HCl-dosed-and-adsorbed Ge(100)(2×1)-H (one H atop each dimer atom, 3.1 HCl taken up per nm²), removal of one surface atom as GeHCl2(g), 1.28 nm² slab cell by rev-vdW-DF2//r2SCAN+rVV10 (remark: not checked against measurements; a rebuilt layer, which a real surface needn't reach; an upper bound) → lowest removal energy found among the sites, with any ligands supplied by the surface 2.56 eV
Si(100)-p(2×2) + 10.2 S/nm², adsorbed on the bare buckled-dimer surface, removal of one surface atom as SiS(g), 1.18 nm² slab cell by r2SCAN+rVV10 (remark: not checked against measurements; a rebuilt layer, which a real surface needn't reach; an upper bound) → lowest removal energy found among the sites, with any ligands supplied by the surface 3.87 eV
GaAs(110) slab, initially bare, with H surface coverage of 5.9 atoms per square nanometre, removal of one surface atom as GaH(g), 1.35 nm² slab cell by r2SCAN+rVV10 (remark: not checked against measurements; an upper bound) → lowest removal energy found among the sites, with any ligands supplied by the surface 3.86 eV
4H-SiC(0001), with one H on each top Si atom, after replacing 6.1 H per nm² by Br, removal of one surface atom as CBr4(g), 0.98 nm² cell by rev-vdW-DF2//r2SCAN+rVV10 (remark: not checked against measurements; an upper bound; on the hexagonally stacked one of this polytype's two terraces) → lowest removal energy found among the sites, with any ligands supplied by the surface 13.66 eV
diamond(100)-(2×1), with one H on each dimer atom, after replacing 7.9 H per nm² by Br, removal of one surface atom as CBr2(g), 1.01 nm² cell by RPBE//r2SCAN+rVV10 (remark: not checked against measurements; an upper bound) → lowest removal energy found among the sites, with any ligands supplied by the surface 6.27 eV